DFT results

crystal & case & method & remark & quadrupole coupling C_Q of ¹¹⁵In [MHz] \\
\hline
amorphous InGaZnO4 & In atom (bonded to 7 O; to 6 O without the defect; 2.57 Å from the defect) at interstitial H (charge -1; as a hydroxyl; nearest metals In at 2.6 Å, Zn at 2.6 Å, Ga at 2.7 Å, In at 2.7 Å and In at 2.7 Å) & HSE06 on r2SCAN geometries & such values missed their lab check, which had only other elements; a learned potential made the glass; metals trap two of the electrons, and in HSE06 such forms are almost never as stable as charge +1 & -303 \\